DFT results

crystal & symmetry & case & theory & remark & result \\
\hline
gas-phase dissociative ionization e⁻ + GaMe(OMe)2 → Ga(OMe)2 + CH3⁺ + 2 e⁻ & - & - & CCSD(T)//ωB97X-D3(BJ) & not checked against measurements & thermochemical threshold energy at 0 K 13.12 eV \\
thiophene adsorbed on bare TiN(100) & - & molecular adsorbate, areal density 0.86 nm⁻² & r2SCAN+rVV10 & this method missed its lab check & adsorption energy (negative if bound) -1.29 eV \\
gas-phase reaction B(nPr)3 → BH(nPr)2 + propene & - & - & CCSD(T)//PBE0-D3(BJ) & not checked against measurements & reaction enthalpy at 298 K 119.9 kJ/mol \\
hydroxylated monoclinic HfO2(-111) surface (2.3 terminal OH/nm², 2.3 bridging OH/nm²) & - & O atom (bonded to C, and to Hf of the surface; O-C 1.28 Å, O-surface Hf 2.22 Å) of intact adsorbed W(CO)6, surface coverage 0.76 nm⁻² & HSE06 ΔSCF on r2SCAN+rVV10 geometries & its lab check passed, but had no case like this; a bond of the surface opens & core-level O 1s binding energy (from the vacuum level of the adsorbate-free surface, calibrated to one measured line) 536.51 eV; core-level O 1s binding-energy shift (relative to the substrate's own line) 1.32 eV \\
LiRhIn2 & Fm-3m & - & DFT (PBEsol) & - & lattice constant a 6.425 Å \\
vacancy-compensated Ca-doped wurtzite Al0.67Sc0.33N (Ca on 6.25% of cation sites, vacancies on 2.08% of N sites) & - & 0 GPa, Al29Sc16Ca3N47 quasirandom supercell, single configuration & DFT (LDA) & the same calculation in r2SCAN+rVV10 missed its lab check & optical permittivity perpendicular to c 5.53; optical permittivity along c 5.79 \\
O at the Σ7 (321)[-111] symmetric tilt grain boundary in fcc Ir & - & most stable interstitial site, one solute atom per 0.83 nm² & DFT (r2SCAN) & this method missed its lab check & segregation energy from a substitutional site in bulk Ir (negative if bound) -0.92 eV \\
gaseous cyclohexene⁺ & - & doublet, cation of: cyclohexene & ωB97X-D3(BJ) & - & shortest C-C bond length 1.415 Å; longest C-C bond length 1.530 Å; shortest C-H bond length 1.098 Å; longest C-H bond length 1.120 Å \\
SiO2 on Si0.75Ge0.25(001) strained to Si & - & Si dangling bond (backed by two Si and one Ge, a model of the Pb1 centre) near the interface, 1.0 Å into the Si0.75Ge0.25 from interface 1, total charge 0, reaction: Si-H + HF → Si-F + H2 & HISS & one path at one site in one model; the reactants have a lower arrangement; not checked against measurements & forward barrier 1.76 eV \\
Si self-diffusion along the Σ9 (221)[1-10] symmetric tilt grain boundary in diamond-cubic Si & - & defect charge 0 & DFT (r2SCAN) & not checked against measurements & formation energy of the Si self-interstitial 2.96 eV \\
MeSH adsorbed on bare monoclinic WO3(001) & - & molecular adsorbate, areal density 0.92 nm⁻² & r2SCAN+rVV10 & - & net Bader charge on the adsorbate 0.15 e; vacuum level shift on adsorption -0.61 eV \\
methylated amorphous SiO2 (a model of SiOCH), with 2.8 Si-CH3 and 1.4 OH per nm², carrying the product of O-H* + Ru(PhEt)(Et-chd) → O-Ru(PhEt)(Et-chd·H)* & - & reaction Ru(PhEt)(Et-chd·H)* + H2 → RuH(PhEt)(Et-chd·H)* + H* (with that H on an atom that held the fragment), 1.45 nm² cell, gas at 10 Pa & transition-state theory on rev-vdW-DF2//r2SCAN+rVV10 & not checked against measurements; a lower path may exist; one patch of a glass that a learned potential made; the slab may have a lower form & log10 of the rate constant of the reaction from the adsorbed state in s⁻¹ (250 °C) -1.4 \\
gas-phase reaction Ir(Me-amd)3 → Ir(Me-amd)2 + Me-amd & - & Me-amd: N,N'-dimethylacetamidinato & a collision-limit estimate on ωB97M(2)//PBE0-D3(BJ) & not checked against measurements & log10 of an upper bound on the high-pressure rate constant in s⁻¹ (200 °C) -11.6; log10 of an upper bound on the high-pressure rate constant in s⁻¹ (300 °C) -6.0; log10 of an upper bound on the high-pressure rate constant in s⁻¹ (400 °C) -2.1 \\
aqueous cleavage of the Si-Sb bond of SiH2(OH)-SbH2 (a cluster model of antimony-doped silicon) by F⁻ & - & 3 additional explicit water molecules, 1 M etchant, associative mechanism & ωB97M-V/SMD//B3LYP-D4 & this method missed its lab check & Gibbs energy of the product complex relative to the separated reactants (25 °C) -38.1 kJ/mol \\
amorphous Al2O3 with 7.2×10¹⁴ OH/cm² & - & reaction O-H* + Ru(EtCp)2 → O-Ru(EtCp)* + EtCpH (Ru(EtCp)2 = bis(ethylcyclopentadienyl)ruthenium) at a full inhibitor layer of acetic acid (bound by AcOH + OH* → C2H3O2* + H2O; 5.4 per nm²), less one molecule per cell,, lateral cell area: 1.11 nm² & rev-vdW-DF2//r2SCAN+rVV10 & not checked against measurements; from a constrained structure, not a true saddle; one patch of a glass that a learned potential made; the reference layer relaxed to a lower form; the slab has a lower form & transition-state energy (relative to the separated reactants) 1.90 eV; activation barrier (from the adsorbed state) 2.70 eV; shift of the transition-state energy by the inhibitor (inhibited less uninhibited surface, each at its best site) 0.96 eV \\
amorphous InGaZnO4 & - & O atom (bonded to 2 In and 1 Ga; 2.87 Å from the defect) at an O vacancy holding two H (charge +2; as one H on metal and a hydroxyl; the missing O was bonded to 2 In and 1 Ga; nearest metals Ga at 1.8 Å, In at 2.1 Å, In at 3.0 Å, Ga at 3.7 Å and Ga at 3.7 Å) & DFT (r2SCAN) & such values missed their lab check; a learned potential made the glass & quadrupole coupling C_Q of ¹⁷O 3.97 MHz; field-gradient asymmetry η 0.22 \\
gas-phase reaction BMe3 + NH3 → BMe2(NH2) + CH4 & - & - & transition-state theory on ωB97M(2)//PBE0-D3(BJ) & not checked against measurements; the barrier from the reactants' complex may be much higher & log10 of the rate per molecule in s⁻¹ under 100 Pa of the co-reactant (200 °C) -9.3; log10 of the rate per molecule in s⁻¹ under 100 Pa of the co-reactant (300 °C) -7.3; log10 of the rate per molecule in s⁻¹ under 100 Pa of the co-reactant (400 °C) -5.8 \\
Al vacancy diffusion along the Σ3(112)[1-10] symmetric tilt grain boundary in CsCl-type RuAl & - & - & RPBE & not checked against measurements & migration barrier (along [1-10]) 2.80 eV \\
Si3N4/Al0.25Ga0.75N (polar faces) & - & Si atom (bonded to 3 N at 1.71 to 1.74 Å and 1 Si at 2.41 Å; 2.0 Å from the defect's centre; 0.7 Å into the amorphous Si3N4 from the interface at the N face (000-1) of Al0.25Ga0.75N) at an N vacancy (charge -1; 1.4 Å into the amorphous Si3N4 from the interface at the N face (000-1) of Al0.25Ga0.75N) in a stack & r2SCAN ΔSCF on HSE06 geometries & atoms' shifts narrowly missed their lab check; one small model of the interface; the frozen core made Si's shifts 12% too large in test molecules & core-level Si 2p binding-energy shift (relative to the mean line inside the amorphous Si3N4 without the defect) -1.39 eV \\
SiBr2Cl2* → SiBr2Cl* + Cl* on the Si-terminated tetragonal WSi2(112) surface & - & - & harmonic transition-state theory on RPBE//rev-vdW-DF2 & a lower path, on which other bonds change too, may exist & log10 of the backward rate constant in s⁻¹ (300 °C, per site at unit coverages) -6.7; log10 of the reaction probability per collision from the gas (300 °C) -13.1 \\
amorphous TiO2 with 4.1 OH per nm² & - & reaction MoOF4 → MoOF3* + F*, 1.46 nm² cell, gas at 10 Pa & transition-state theory on HSE06-D3(BJ)//r2SCAN+rVV10 & r2SCAN+rVV10 missed its lab check on sticking probabilities; a lower path may exist; one patch of a glass that a learned potential made; with estimated vibrations & log10 of the rate constant of the reaction from the adsorbed state in s⁻¹ (250 °C) 7.4 \\
Gd-doped wurtzite AlN with Gd on 16.7% of cation sites & - & (0001) epitaxial film, -3% biaxial strain, alloy modeled by one Al40Gd8N48 SQS & DFT (LDA) & not checked against measurements & longitudinal sound speed along c at open circuit 8.68 km/s \\
Al-substituted rutile TiO2 (8-f.u. supercell, 2 Al_Ti, 1 oxygen vacancy) & - & film orientation: (101), strain: 50% of that for lattice match to MoO2, configuration: lowest-energy found, space group: P1, axes: ideal rutile & PBEsol on r2SCAN+rVV10 geometries & this method missed its lab check & optical permittivity along a 5.29; optical permittivity along b 5.42; optical permittivity along c 6.44 \\
wurtzite Al0.67Sc0.33N with Ga on 8.33% of the cation sites & - & (0001) film at -3% biaxial strain, one quasi-random Al28Sc16Ga4N48 cell & DFT (r2SCAN) & not checked against measurements & static permittivity perpendicular to c (at fixed strain) 9.36; static permittivity along c (at fixed strain) 11.28 \\